Computed values

Q: What does r2SCAN+rVV10 give for a top Li atom (originally bonded to 5 F) carrying 1 en (en = ethylenediamine) on (100) LiF surface (A = 1.18 nm² per surface cell)?
A: The q_Bader(Li) is 0.91 e, the summed ligand Bader charge is 0.01 e, the displacement of the Li atom toward the vacuum is 0.22 Å, the shortest surface bond of the Li atom is 1.96 Å and the number of surface atoms still bonded to the Li atom is 5.